Calculated properties

compound & space group & method & result & experiment \\
\hline
CHf2In MAX phase & - & vdW-DF2 & lattice constant a 3.395 Å; lattice constant c 15.090 Å & a = 3.3, c = 14.73 Å (MAX phase) \\
Heusler MnRu2Si & #225 & GGA-PBE & lattice constant a 5.909 Å & a = 5.887 Å (L21, 298 K) \\
C14 Cr2Ti & #194 & MS2 & lattice constant a 4.849 Å; lattice constant c 7.760 Å & a = 4.932, c = 7.961 Å (γ2, hexagonal high-temperature form, X-ray diffraction) \\
fluorite CdF2 & #225 & GGA-PBEsol & lattice constant a 5.383 Å & a = 5.389 Å (fluorite) \\